- YCaNaF6 (space group P3, trigonal), neutral F interstitial (F_i), 27-atom cell, μ_i = μ_i(pure element): HSE (remark: doubtful: it includes the strain energy of another functional's geometry) ΔE_f 1.20 eV
- Hf4Se5Te3 (space group Pm), neutral Hf vacancy (next to 3 Se and 3 Te), 24-atom cell, from the pure elements: r2SCAN+D3(BJ)+SOC (remark: doubtful: it includes the strain energy of another functional's geometry) ΔE_f 5.98 eV
- SnSi2 (space group P2/m, monoclinic), neutral missing Si atom (v_Si) (site 1 of 4), supercell of 24 atoms, under tin-rich conditions: MS-PBEl (remark: doubtful: it includes the strain energy of another functional's geometry) ΔE_f 1.82 eV
- In3Pd2PtY3 (space group P31m, trigonal), neutral missing Y atom (v_Y), 27-atom cell, μ_i = μ_i(pure element): SevenNet-l3i5 (machine-learned potential) ΔE_f 2.52 eV
- PdMoTi2 (space group Fm-3m, cubic), neutral Pd antisite on the Ti site (Pd_Ti), 32-atom cell, μ_i = μ_i(pure element): GGA-PBEsol ΔE_f 1.24 eV
- Co10HfLa (space group Pmmm, orthorhombic), neutral La interstitial (La_i), 24-atom cell, μ_i = μ_i(pure element): GGA-PBEsol ΔE_f 3.62 eV
- Ga2TeSe, neutral Se vacancy in a sheet, 32-atom cell, from the pure elements: HSE ΔE_f 3.05 eV
- Cd2OS (space group Cm), neutral S vacancy (site 1 of 2), 32-atom cell, from the pure elements: DFT-LDA (remark: doubtful: it includes the strain energy of another functional's geometry) ΔE_f 2.62 eV
- InSc6S4 (space group P21/m, monoclinic), neutral In antisite on the S site (In_S) (site 2 of 2), 44-atom cell, μ_i = μ_i(pure element): r²SCAN ΔE_f 4.53 eV
- InAgScY (space group F-43m, cubic), neutral missing Sc atom (v_Sc), 32-atom cell, μ_i = μ_i(pure element): r2SCAN+SOC ΔE_f 1.85 eV
- Ga6N5Sb (space group Pm, monoclinic), neutral missing Ga atom (v_Ga) (site 4 of 6), 24-atom cell, μ_i = μ_i(pure element): HSE (remark: doubtful: it includes the strain energy of another functional's geometry) ΔE_f 4.54 eV
- Ga4In4As3Sb5 (space group Pmm2, orthorhombic), neutral missing As atom (v_As) (site 2 of 3), 32-atom cell, μ_i = μ_i(pure element): r2SCAN+D3(BJ) ΔE_f 2.91 eV